Simulation summary

Task: estimate the PET-OMat-S (machine-learned potential) result for AsP3 in P-1, #2 (remark: doubtful: it includes the strain energy of another functional's geometry).
Answer: energy of mixing from P and As in the Cmce structure 24.02 meV/atom